Calculations on MgAgAs-type LuPtSb (temperature: 300, bands: hse06, doping: 19) with r2SCAN's bands fitted to HSE06's (with spin-orbit coupling) yield a bandgap of the input band structure (HSE06 with spin-orbit coupling, negative if the bands overlap) of 0.22 eV.
Calculations on Sr2Br3F13 (space group P-1) (gap: own, wavelength: 589, thickness: 500) with an independent-particle absorption spectrum (r2SCAN, shifted to PBE0's gap) yield a calculated absorption onset relative to the band gap of 0.27 eV, a real part of the complex refractive index at 589 nm of 1.51 and a double refraction for 589 nm light of 0.270.
With r2SCAN, we obtain for LiIr2Sn3 (space group P63/mmc, hexagonal) a calculated band-gap energy of 0.00 eV.
Calculations on Li3Ti2O5 (space group Immm) with r2SCAN+U yield a G-modulus of 110 GPa and an E of 265 GPa.
With HSE06, we obtain for Si2Te3 (space group P1) a calculated minimum direct energy gap of 2.61 eV, a volumetric mass density of 3.86 g/cm3 and an energy relative to the most stable decomposition products of -39 meV atom⁻¹. Measurements on Si2Te3 (P-31c) find a band gap of 2.2 eV and a density of 4.39 g/cm³.
With r2SCAN+U with the gap of HSE06, with independent particles, we obtain for NbWO5 (space group C2/c, monoclinic) an extinction coefficient k of the film at 365 nm of 1.03 and a real part of the film's complex refractive index at 365 nm of 3.09.
Calculations on polar orthorhombic ZrO2 with r2SCAN yield a bulk modulus of 206 GPa. When ZrO2 (phase not stated) is measured, the bulk modulus is 212 GPa.
Calculations on the (010) surface of La2TiNbO3N3 (space group Pm) with r2SCAN (remark: may be polar) yield a surface energy of 1.55 J m⁻².
With r2SCAN, we obtain for V2CH (space group P3m1) a volume per atom of 8.8 Å^3/atom.
Calculations on Mg3Nb6O11 (space group P-3m1, trigonal) with r2SCAN yield a magnetic moment of 0.00 μB per atom.
Calculations on a Cs2TlAs4P3(111) slab (space group Cc, monoclinic) with r2SCAN+rVV10 yield a surface energy of 0.25 J m⁻².
Calculations on Ba8Bi3C6H6Te3I4F15 (space group P3, trigonal) with HSE06 with spin-orbit coupling yield an E_g (HSE06+SOC) of 0.48 eV, a VBM spin splitting (HSE06) of 207 meV, a coefficient of the k-linear term in the valence-band-edge spin splitting calculated with HSE06 of 2.11 eV Å, a proportion of Rashba-type spin texture at the VB edge calculated with HSE06 of 100 %, a uniaxial share of the spin texture around the valence band maximum, calculated with HSE06 of 50 % and a HSE06 overall share of valence-band-edge spins along a single axis of 50 %.
Calculations on CaMg3Co2H12 (space group P-4m2) with r2SCAN yield a calculated band-gap energy of 0.00 eV.
With r2SCAN+U, we obtain for Ni5O8 (space group P-1, triclinic) a formation energy of -0.87 eV/atom.
Calculations on a BaSr7Ga4Nb4O24(001) slab (space group P-4, tetragonal) with r2SCAN yield a surface energy of 1.19 J m⁻².
Calculations on NdScTe6 (space group C2/m, monoclinic) with r2SCAN+rVV10 yield a bulk modulus of 45 GPa.